NO adsorbed on W(110)-(2×1)-O with 0.5 ML O in threefold hollows, molecular adsorption, coverage 0.88 nm⁻² | rev-vdW-DF2 | shortest N(adsorbate)-W(surface) bond length: 2.01 angstrom